* rhombohedral Li₂PbSnCl₆ in No. 146: r2SCAN+SOC spin-splitting energy ΔE (VB) 5 meV, conduction band spin-splitting energy 180 meV, conduction band spin splitting parameter α_c 0.71 eV Å
* Na2Mn(SO4)2·2H2O in P21/c: r2SCAN+U 2p-projected electron count per O site in the occupied bands 5.0, mean energy of the filled oxygen 2p states measured from the valence band edge -4.05 eV
* monoclinic CoPdTe₄ in No. 12: r2SCAN+rVV10 plasma frequency 4.14 eV, Fermi velocity v_F (rms) 7.23 ×10⁵ m/s, ρ_0λ product 22.0 ×10⁻¹⁶ Ω m², smallest intraband plasma frequency 3.26 eV, plasma frequency along the direction where it is highest 4.76 eV, product of bulk resistivity and mean free path (ρ_0λ) along the optimal axis 16.8 ×10⁻¹⁶ Ω m²
* monoclinic Cm₅Ru₂O₁₂ in No. 12: r²SCAN splitting between the top valence band and the next same-spin band 0.17 eV